Simulation summary

## TiSi3C4 (space group P3m1)
rSCAN results
remark: doubtful: it includes the strain energy of another functional's geometry
enthalpy of formation: -0.25 eV/atom

## trigonal InLiS2 (space group P3m1)
PBE+D3(BJ) results
enthalpy of formation: -0.96 eV/atom

## cubic Nb3Sb (space group Pm-3n)
SevenNet-l3i5 (machine-learned potential) results
enthalpy of formation: -0.27 eV/atom

## orthorhombic V3HfN4 (space group Cmmm)
PBEsol results
remark: doubtful: it includes the strain energy of another functional's geometry
enthalpy of formation: -1.32 eV/atom

## monoclinic VTlOF4 (space group P21/c)
PBE+U results
enthalpy of formation: -2.65 eV/atom

## orthorhombic MoZr2HfN4 (space group Pmm2)
MS2 results
remark: doubtful: it includes the strain energy of another functional's geometry
enthalpy of formation: -1.46 eV/atom

## monoclinic CdCu3Ge4O8 (space group Pm)
optB88-vdW results
remark: doubtful: it includes the strain energy of another functional's geometry
enthalpy of formation: -0.91 eV/atom

## AlInGa6Sb8 (space group F-43m)
PBE results
remark: doubtful: it includes the strain energy of another functional's geometry
enthalpy of formation: -0.15 eV/atom

## cubic MnKCsH6 (space group F-43m)
PBEsol results
enthalpy of formation: -0.10 eV/atom

## orthorhombic HfZrPb2O6 (space group Pmm2)
r2SCAN results
remark: doubtful: it includes the strain energy of another functional's geometry
enthalpy of formation: -2.82 eV/atom

## YTaFe4 (space group P-6m2), spins ferromagnetic
revPBE results
remark: doubtful: it includes the strain energy of another functional's geometry
enthalpy of formation: -0.05 eV/atom

## tetragonal TlAuTe2 (space group I-4m2)
r2SCAN results
enthalpy of formation: -0.03 eV/atom

## orthorhombic TiNbSiGe (space group Pmmm)
PBE results
enthalpy of formation: -0.37 eV/atom

## orthorhombic AlNi2Sb (space group Pmn21)
MACE-MPA-0 (machine-learned potential) results
remark: doubtful: it relaxed to a cell whose proportions differ from the given one's by over 8%
enthalpy of formation: -0.33 eV/atom

## orthorhombic Al4Ni2TaTi (space group Pmm2)
PBEsol results
enthalpy of formation: -0.31 eV/atom

## orthorhombic ordered PbS0.25Se0.75 (space group Pmm2), started as Pm
PET-MAD-S 1.6 (machine-learned potential) results
remark: doubtful: it includes the strain energy of another functional's geometry
enthalpy of formation: -0.68 eV/atom

## cubic GaCr3O (space group Pm-3m)
PBEsol results
enthalpy of formation: -0.46 eV/atom

## orthorhombic Zn2CdS2Se (space group Imm2)
PBEsol results
enthalpy of formation: -0.69 eV/atom

## MnNi2Cu2 (space group I4/mmm)
PET-OMat-S (machine-learned potential) results
enthalpy of formation: 0.09 eV/atom

## monoclinic PdMn4O5 (space group P2/m)
PBE+U results
enthalpy of formation: -1.55 eV/atom

## monoclinic ordered Nb0.5Ta0.5Ga3 (space group C2/m)
PBEsol results
enthalpy of formation: -0.31 eV/atom

## orthorhombic ordered WGe0.2Si1.8 (space group Imm2)
PBE results
remark: doubtful: it includes the strain energy of another functional's geometry
enthalpy of formation: -0.28 eV/atom

## NaLiMn2S4 (space group Pm)
PBE results
enthalpy of formation: -0.67 eV/atom

## monoclinic NiPtMo2 (space group P2/m)
MACE-MPA-0 (machine-learned potential) results
enthalpy of formation: 0.01 eV/atom

## monoclinic ordered TiSi0.5Ge1.5 (space group Cm)
SCAN results
remark: doubtful: it includes the strain energy of another functional's geometry
enthalpy of formation: -0.15 eV/atom

## monoclinic Al4Co3 (space group Cm)
r2SCAN results
remark: doubtful: it includes the strain energy of another functional's geometry
enthalpy of formation: -0.26 eV/atom

## Mo2S2SeTe (space group P3m1)
MACE-MPA-0 (machine-learned potential) results
remark: doubtful: it includes the strain energy of another functional's geometry
enthalpy of formation: -0.60 eV/atom

## tetragonal Al2BiLaO6 (space group P4/nbm)
PBE+D3(BJ) results
remark: doubtful: it includes the strain energy of another functional's geometry
enthalpy of formation: -2.69 eV/atom

## trigonal Mo2Sn2Se3Te5 (space group P3m1)
rev-vdW-DF2 results
enthalpy of formation: -0.14 eV/atom

## tetragonal TiRuSrBaO6 (space group P4/nmm)
PBEsol results
remark: doubtful: it includes the strain energy of another functional's geometry
enthalpy of formation: -2.78 eV/atom

## rhombohedral Zn6CdO7 (space group R3m)
PBEsol results
enthalpy of formation: -1.38 eV/atom

## tetragonal PbNa (space group P4/mmm)
optB88-vdW results
remark: doubtful: it relaxed to a cell whose proportions differ from the given one's by over 8%
enthalpy of formation: -0.18 eV/atom
experimental value: PbNa (I41/acd): formation enthalpy -45.9 kJ/mol, or -0.238 eV/atom (298 K)